{"compound": "the reaction Ru(acac)2(CO)2* → Ru(acac)2(CO)* + CO* on Al-terminated RuAl(100) precovered with 14.9 Al per nm²", "system": "1.61 nm² cell, acac: acetylacetonate", "method": "harmonic transition-state theory on optB88-vdW//rev-vdW-DF2", "remark": "the same calculation in rev-vdW-DF2 missed its lab check on clean surfaces' barriers; the program warned about an electronic state; an adsorbed state may be short-lived; the layer is metastable; may be too fast, as any rise to the separated fragments isn't counted", "log10 of the forward rate constant in s⁻¹ at 200 °C": 3.3, "log10 of the forward rate constant in s⁻¹ at 300 °C": 5.1, "log10 of the forward rate constant in s⁻¹ at 400 °C": 6.3}
{"compound": "amorphous In-Ga-O with In:Ga = 3:1", "system": "In atom (neighbours O at 2.10, 2.13, 2.14, 2.22 and 2.24 Å; H at 1.97 Å; nearest metal In at 3.15 Å; 1.97 Å from the defect) at an O vacancy holding one H (charge +1; as H on metal; the missing O was bonded to 3 In; nearest metals In at 2.2 Å, In at 2.5 Å, In at 2.6 Å, In at 2.8 Å and Ga at 3.0 Å)", "method": "r2SCAN ΔSCF", "remark": "not checked against measurements; a learned potential made the glass; without the cell's charged background, about 0.2 eV higher per unit of positive charge", "ΔBE(In 3d) relative to the In mean in the defect-free film [eV]": -0.14}
{"compound": "amorphous Ga-Zn-O with Ga:Zn = 1:5", "system": "Ga atom (bonded to 4 O; 2.85 Å from the defect) at an O vacancy (charge +2; the missing O was bonded to 2 Ga and 1 Zn; nearest metals Zn at 2.3 Å, Ga at 2.9 Å, Ga at 2.9 Å, Zn at 3.0 Å and Zn at 3.2 Å)", "method": "HSE06 on r2SCAN geometries", "remark": "such values missed their lab check; a learned potential made the glass; includes a lasting rearrangement of the glass", "⁷¹Ga QCC (C_Q) [MHz]": -15.5}
{"compound": "IrO2 (iridium(IV) oxide)", "space_group": "P42/mnm, No. 136", "system": "vacancy-mediated palladium diffusion, Ir-site substitutional–vacancy pair, vacancy also on the Ir site", "method": "RPBE on r2SCAN geometries", "remark": "not checked against measurements; a structure wasn't relaxed in its final electronic state", "vacancy–solute binding energy, positive for attraction [eV]": 0.07}